## Ni5S5O3 (space group Cm)
PBEsol+DMFT results
calculated E_gap: 0.00 eV

## Fe5Ge (space group P-3m1), (11-20) facet, film thickness 6.0 Å
SOGGA results
calculated E_gap: 0.00 eV

## BaAuGe2 (space group Cmcm), (0 0 1) facet, film thickness 8.9 Å
r²SCAN results
calculated E_gap: 0.00 eV

## Au2Cu3, (001)-cut slab, ≈15 Å thick, Au → Li substitution at the outermost Au sites
HSEsol+SOC results
calculated E_gap: 0.00 eV

## MgSc2Ir (space group P4/mmm), (1 1 0) facet, film thickness 8.8 Å
HSE03 results
calculated E_gap: 0.00 eV

## GdPdBi, (110) film, about 12 Å thick, with La for the outermost Gd
HSE12s results
calculated E_gap: 0.00 eV

## Pd2InSb (space group P21/c), (001) surface, 6.1 Å film
HSE06 results
calculated E_gap: 0.00 eV

## MgTi2C (space group R-3m), (11-20) facet, film thickness 9.2 Å
PBEsol results
calculated E_gap: 0.00 eV

## PdAuSn (space group I4mm), (1 1 0) facet, film thickness 7.5 Å
HSE12s results
calculated E_gap: 0.00 eV

## Ti2MoCu (space group P4/mmm), (110) surface, 6.7 Å film
HSE06 results
calculated E_gap: 0.00 eV

## SrIn2SnO6 (space group R-3), (11-20) facet, film thickness 11.1 Å
HISS+SOC results
calculated E_gap: 4.07 eV

## SrIrBN (space group P4/nmm), (1 0 0) facet, film thickness 5.6 Å
optB88-vdW results
calculated E_gap: 0.00 eV

## Co3Pt4Cu (space group P4/mmm), (1 1 0) facet, film thickness 3.8 Å
HISS results
calculated E_gap: 0.00 eV

## FrSeO2F (space group P2_1/m), (0 1 0) facet, film thickness 16.5 Å
PBEsol results
remark: doubtful: the cell isn't fully relaxed
calculated E_gap: 3.28 eV

## BeZnSn2As4 (space group I-4), (1 0 0) facet, film thickness 11.4 Å
HSE06 results
calculated E_gap: 1.38 eV

## ZrIrAs (space group P-62m), (10-10) facet, film thickness 5.7 Å
HSE06 results
calculated E_gap: 0.00 eV

## HfTeSe4 (space group P2/m), 2D form, thickness of 2 layers
HSE06+D3(BJ) results
calculated E_gap: 1.42 eV

## TaRh2 (space group Cmmm), (010) surface, 17.9 Å film
HSE06 results
calculated E_gap: 0.00 eV

## TaZn8 (space group I4/mmm), (100) surface, 12.3 Å film
r²SCAN results
calculated E_gap: 0.00 eV

## HfMoN (space group P4/nmm)
MVS results
calculated E_gap: 0.00 eV

## monoclinic AlNbO4 (space group C2/m), (110) surface, 7.2 Å film
HSE06 results
calculated E_gap: 5.41 eV

## Nb6AsPS12 (space group Pm)
MVS results
calculated E_gap: 0.00 eV

## MgPd8 (space group I4/mmm), (1 0 0) facet, film thickness 8.2 Å
LDA results
calculated E_gap: 0.00 eV

## HfTiNb2Ge2 (space group Fmm2)
r²SCAN results
calculated E_gap: 0.00 eV

## OsGe (space group P2_13)
evGW0@PBEsol results
calculated E_gap: 0.68 eV

## Mg3ScNi4 (space group P4/mmm), (110) surface, 6.5 Å film
HSE06 results
calculated E_gap: 0.00 eV

## Zr2Pt3Se10 (space group C2/m)
r2SCAN+rVV10 results
calculated E_gap: 0.66 eV

## MoRu3Al2 (space group P4/mmm), (101) surface, 8.5 Å film
HISS results
calculated E_gap: 0.00 eV

## Co2Pt3Ni4 (space group C2/m), (1 0 0) facet, film thickness 10.4 Å
r2SCAN+rVV10 results
calculated E_gap: 0.00 eV

## NaLiBe2As2 (space group P-3m1), (11-20) facet, film thickness 9.5 Å
HSE06 results
calculated E_gap: 1.85 eV

## ZrRh3Ge2 (space group P6_3/mmc), (10-10) facet, film thickness 11.0 Å
vdW-DF3-opt1 results
calculated E_gap: 0.00 eV

## In4AlAs3Sb2 (space group R3m), (11-20) facet, film thickness 4.4 Å
HSE06 results
calculated E_gap: 2.04 eV